Computed values

Calculations on AsFeO6Sr2 [I4/m, no. 87] (↑↓↑↓ spin stacking of (101) planes) with evGW@r2SCAN yield an absorption edge at α = 10 μm⁻¹ of 5.497 eV, a reflectance at 589 nm of 12.81 %, a refractive index at a wavelength of 589 nm of 2.115, an imaginary part of the refractive index at 589 nm of 0.000, a refractive index at a wavelength of 193 nm of 2.658 and an imaginary part of the refractive index at 193 nm of 1.407. With DFT-r2SCAN, we obtain for Ag2HfRb2Se4 [C222, no. 21] an absorption edge at α = 10 μm⁻¹ of 3.127 eV, a reflectance at 589 nm of 18.54 %, a refractive index at a wavelength of 589 nm of 2.512, an imaginary part of the refractive index at 589 nm of 0.000, a refractive index at a wavelength of 193 nm of 2.022 and an imaginary part of the refractive index at 193 nm of 1.100.